DFT results

## gaseous Ir(CH3O)3F3
PBE0-D3(BJ)//ωB97X-D3(BJ) results
remark: the doublet is spin-contaminated, so the true gap may be twice this; strong spin-orbit coupling is left out
spin-state splitting ΔE_DQ = E(doublet) − E(quartet): 17.5 kJ mol⁻¹

## gaseous Co(Si(OH)3)Cp
PBE0-D3(BJ)//ωB97X-D3(BJ) results
remark: a ground state's spin is unsure
spin-state splitting ΔE_DQ = E(doublet) − E(quartet): 36.1 kJ mol⁻¹